crystal  case  functional  remark  lg θ_eq for molecular adsorption at 250 °C, with no reactions considered
a-SiO2 (4.1 OH/nm²)  2,2,6,6-tetramethyl-3,5-heptanedione (enol) adsorbed, 1.45 nm² supercell, gas pressure 10 Pa  transition-state theory on r²SCAN+rVV10  not checked against measurements; one patch of a glass that a learned potential made; the slab has a lower form  -3.3